Calculated properties

BaCaZr2O6 (Fm-3m, #225) by DFT-r2SCAN -> frequency of the lowest Γ-point optical mode (negative values denote imaginary frequencies) -191.4 1/cm
Sn3GeO8 (C2/m), -3% uniaxial strain along [100] by HSE06@PBE -> calculated bandgap energy 2.35 eV
Y2AgGa (P4/mmm) by DFT-PBE -> formation enthalpy -0.49 eV per atom
In4AlAs5 (Cm, #8), +3% strain applied along the [010] axis by DFT-PBEsol -> distance from indium to the furthest atom in its first coordination sphere 2.651 Å, mean transverse strain ε_trans -0.854 %